DFT results

LiCaH3 in Pm-3m
functional: PET-OMat-S+D3(BJ) (machine-learned potential)
remark: without LO-TO splitting
top zone-centre optical mode: 1315 cm-1

trigonal Fe2Pb in P-3m1, trigonal
functional: PET-OMat-S (machine-learned potential)
remark: without LO-TO splitting
top zone-centre optical mode: 205 cm-1

monoclinic C28H20N2O4 in C2/c, monoclinic, at p = 3 GPa
functional: rVV10
remark: without LO-TO splitting
top zone-centre optical mode: 3206 cm-1

trigonal Cd3Mg3S2Te4 in P3m1, trigonal
functional: PET-OMat-S (machine-learned potential)
remark: without LO-TO splitting
top zone-centre optical mode: 356 cm-1

cubic Br4Cs3Rb in Im-3m, cubic
functional: rev-vdW-DF2
remark: without LO-TO splitting
top zone-centre optical mode: 97 cm-1

Mg3Zn3Se5Te in P3m1
functional: DFT-PBEsol
remark: without LO-TO splitting
top zone-centre optical mode: 323 cm-1

Hg3SeTe2 in I-4m2
functional: Stillinger-Weber (force field)
remark: without LO-TO splitting
top zone-centre optical mode: 203 cm-1

Au4Ag4Cd in I4/mmm
functional: MACE-MPA-0 (machine-learned potential)
remark: without LO-TO splitting
top zone-centre optical mode: 128 cm-1

rhombohedral C5Pb2Si5Sn2 in R3m, rhombohedral
functional: MACE-MPA-0 (machine-learned potential)
remark: without LO-TO splitting
top zone-centre optical mode: 708 cm-1

trigonal BeMg7S6Se2 in P3m1, trigonal
functional: PET-MAD-S 1.6 (machine-learned potential)
remark: without LO-TO splitting
top zone-centre optical mode: 611 cm-1

FePd2Ni in I4/mmm
functional: EAM (force field)
remark: without LO-TO splitting
top zone-centre optical mode: 249 cm-1

MgIn2 in I4/mmm, +3% uniaxial strain along [110]
functional: vdW-DF-cx
remark: doubtful: the differences between the cells may be largely numerical noise or rounding; without LO-TO splitting
top zone-centre optical mode: 191 cm-1

Cr3Ru4Zn in R-3m
functional: DFT-PBEsol
remark: without LO-TO splitting
top zone-centre optical mode: 253 cm-1

tetragonal Fe2GaSi in P4/mmm, tetragonal
functional: DFT-PBEsol
remark: without LO-TO splitting
top zone-centre optical mode: 366 cm-1

Ga5B3N7P in P3m1
functional: rVV10
remark: without LO-TO splitting
top zone-centre optical mode: 1112 cm-1

rock-salt thallium monochloride in Fm-3m, cubic, +2% equibiaxial strain in (110)
functional: DFT-HSE06
remark: without LO-TO splitting
top zone-centre optical mode: 61 cm-1
expt.: unstrained TlCl (Pm-3m): zone-centre TO phonon = 63.7 cm⁻¹ (table mostly at 300 K)

orthorhombic Cu2Nb in Immm, orthorhombic
functional: DFT-r2SCAN
remark: without LO-TO splitting
top zone-centre optical mode: 231 cm-1

monoclinic IrLi5O4 in C2/m, monoclinic
functional: MACE-MPA-0 (machine-learned potential)
remark: without LO-TO splitting
top zone-centre optical mode: 541 cm-1

orthorhombic Fe5Ni6Pt in Cmmm, orthorhombic
functional: EAM (force field)
remark: without LO-TO splitting
top zone-centre optical mode: 301 cm-1

monoclinic scandium orthoaluminate in P2_1/m, monoclinic
functional: DFT-PBEsol
remark: without LO-TO splitting
top zone-centre optical mode: 793 cm-1

orthorhombic As3In5PSb in Imm2, orthorhombic
functional: GFN1-xTB (tight binding)
remark: without LO-TO splitting
top zone-centre optical mode: 325 cm-1

CaLaAuSSe2 in Cmcm
functional: PET-MAD-S 1.6 (machine-learned potential)
remark: without LO-TO splitting
top zone-centre optical mode: 227 cm-1

orthorhombic AgAuLa2Sn4 in Amm2, orthorhombic
functional: PET-OMat-S (machine-learned potential)
remark: without LO-TO splitting
top zone-centre optical mode: 140 cm-1

rhombohedral CdGa4P4Se in R3m, rhombohedral
functional: PET-MAD-S 1.6 (machine-learned potential)
remark: without LO-TO splitting
top zone-centre optical mode: 372 cm-1

tetragonal calcium tellurate in I4_1/a, tetragonal
functional: SevenNet-l3i5 (machine-learned potential)
remark: without LO-TO splitting
top zone-centre optical mode: 719 cm-1

tetragonal Fe7Pd9 in I4/mmm, tetragonal
functional: DFT-PBEsol
remark: not the ground state; without LO-TO splitting
top zone-centre optical mode: 242 cm-1

tetragonal Au3Co in I4/mmm, tetragonal
functional: DFT (LDA)
remark: not the ground state; without LO-TO splitting
top zone-centre optical mode: 185 cm-1

tetragonal NiOsPt6 in P4/mmm, tetragonal
functional: PET-OMat-S (machine-learned potential)
remark: without LO-TO splitting
top zone-centre optical mode: 190 cm-1

hexagonal close-packed lutecium, ε_[11-20] = -1.5%, uniaxial
functional: DFT-r2SCAN
remark: without LO-TO splitting
top zone-centre optical mode: 127 cm-1

trigonal Hg6S4SeTe in P3m1, trigonal
functional: Stillinger-Weber (force field)
remark: without LO-TO splitting
top zone-centre optical mode: 341 cm-1

monoclinic Co3Mn5Ni6 in Cm, monoclinic
functional: PET-OMat-S (machine-learned potential)
remark: without LO-TO splitting
top zone-centre optical mode: 288 cm-1

monoclinic AlGaIn2O6 in Cm, monoclinic
functional: DFT-PBEsol
remark: without LO-TO splitting
top zone-centre optical mode: 741 cm-1